Q: What does LAK ΔSCF on r2SCAN geometries give for a Zn atom (with a share of the trapped electrons; neighbours O at 1.84, 2.06 and 2.11 Å; nearest metal In at 2.43 Å; 3.86 Å from the defect) at an O vacancy holding one H (charge -1; as H on metal; the missing O was bonded to 3 In and 1 Ga; nearest metals Ga at 1.9 Å, In at 2.6 Å, In at 2.7 Å, In at 3.1 Å and Ga at 3.2 Å) in low-density non-crystalline InGaZnO4 (mass density 5.53 g/cm³) (remark: not checked against measurements; a learned potential made the glass; metals trap two of the electrons, and in HSE06 such forms are almost never as stable as charge +1; includes a lasting rearrangement of the glass; without the cell's charged background, about 0.2 eV higher per unit of positive charge)?
A: The XPS chemical shift ΔEb of the Zn 2p level relative to its mean in the defect-free film is -0.22 eV.